PBEsol0 gives a neutral O interstitial in SrH4O2I2 (C2/m) (27-atom cell) a calculated max. energy gap near E_F of 4.905 eV and a calculated energy separation between the highest filled and lowest empty states of 4.905 eV.
LDA predicts that Sc substituting for Nb in 2H-NbSe2 (P63/mmc) (25% Sc) has a DOS within ~0.4 eV of E_F of 0.778 states/eV per atom.